First-principles data

MoO<sub>2</sub>Br<sub>2</sub>* + Si* → MoO<sub>2</sub>Br* + SiBr* on Mo(321) predosed to 5.4 Si per nm², cell cross-section 1.11 nm^2 by optB88-vdW//rev-vdW-DF2 (remark: the same calculation in rev-vdW-DF2 missed its lab check on clean surfaces' barriers; it may split as it lands) → activation barrier from the separately adsorbed reactants 0.71 eV
SiH2I2 adsorbed on fluorinated bixbyite Y2O3(111), with 3.1 bridging F per nm², coverage 0.52 per nm², intact by rev-vdW-DF2//r2SCAN+rVV10 (remark: not checked against measurements; at best metastable, as a reacted form is lower in r2SCAN+rVV10) → adsorption energy (negative if bound) -1.22 eV
aminated m-HfO<sub>2</sub>(001) holding bridging NH<sub>2</sub> and bridging OH at 3.8 and 3.8 per nm² respectively, one impact of a neutral 25 eV Ar atom, normal incidence (θ = 0°), target point 0.1 Å from the highest Hf atom, passing 1.90 Å from H 1.2 Å above the top and 1.82 Å from N 0.4 Å above the top, slab held at 0 K, depth below the uppermost host atom (negative values above it) by r2SCAN molecular dynamics (remark: one trajectory, not a mean) → gain in potential energy (at 1.2 fs) -0.02 eV, gain in potential energy (at 7.1 fs) 0.04 eV, gain in potential energy (at 13 fs) 0.52 eV, gain in potential energy (at 19 fs) 2.11 eV, gain in potential energy (at 25.1 fs) 7.15 eV, gain in potential energy (at 32 fs) 18.98 eV
amorphous In-Ga-Zn oxide (In:Ga:Zn = 3:2:1), O atom (bonded to 2 In and 1 Ga; 3.69 Å from the defect) at an O vacancy with one H 2.4 Å away (charge -1; as H on metal; the missing O was bonded to 1 In, 1 Ga and 2 Zn; the metals nearest to the vacant site are In at 1.7 Å, In at 1.9 Å, Ga at 2.5 Å, In at 2.5 Å and In at 3.4 Å) by r2SCAN meta-GGA (remark: such values missed their lab check; a learned potential made the glass; it may ionize in a larger cell; metals trap two of the electrons, and in HSE06 such forms are almost never as stable as charge +1) → quadrupole coupling C_Q of ¹⁷O 3.41 MHz, field-gradient asymmetry η 0.35
α-Al<sub>2</sub>O<sub>3</sub>, C–Ga complex (C<sub>O</sub>–Ga<sub>Al</sub>), charge +3, C1 symmetry, local vibrational mode: the 2nd highest of 2, an asymmetric O-C-O stretch by PBEsol at r2SCAN's lattice (remark: its lab check passed, but had no case like this) → harmonic wavenumber 970 cm-1
Si<sub>2</sub>N<sub>2</sub>O (Cmc2<sub>1</sub>), N–O complex (N<sub>O</sub>–O<sub>N</sub>), charge +1, spin 1/2, about C1 symmetry, nucleus: N with 3 Si at 1.70 to 1.74 Å, 2.68 Å from the atom with the most spin by PBEsol on HSE06 geometries → isotropic ¹⁴N hyperfine coupling a 6.98 MHz, axial ¹⁴N hyperfine coupling b (A∥ = a + 2b) 4.10 MHz, quadrupole coupling eQVzz/h of ¹⁴N -1.71 MHz, net spin on the atom (in its Voronoi cell) 0.077 electrons
β-Si3N4(0001) with 6.0 NH2 and 6.0 NH per nm², band of the Hf-N stretch of NH2 bonded to Hf and N (mixed with the symmetric Hf-N stretch of NH2 bonded to Hf and Si; one mode per cell) at the reacting site after the step N-HfCl3* + N2H4 → N-HfCl2(NHNH2)* + HCl (earlier: HfCl4 binds at N-H and loses Cl as HCl), 1.5 nm² cell by r2SCAN+rVV10 (remark: not checked against measurements; the product may have lower forms; less sure, as it couples to atoms that were held) → infrared intensity (per cell, field normal to the surface) 2.3 km/mol
low-cristobalite SiO<sub>2</sub>(101) carrying 4.9 single (Q³) SiOH groups per 100 Å², reaction O-H* + SnBr4 → O-SnBr3* + HBr (first ligand exchange), slab area 1.63 nm² per cell by r2SCAN+rVV10 (remark: not checked against measurements) → adsorption energy before reaction (negative if bound) -0.60 eV, reaction energy (from the separated reactants to the separated products) 0.49 eV, reaction energy (from the separated reactants to the separated products, at the best site found) 0.39 eV, reaction energy (from the separated reactants to the adsorbed products, before desorption) -0.03 eV, desorption energy of the gaseous product 0.52 eV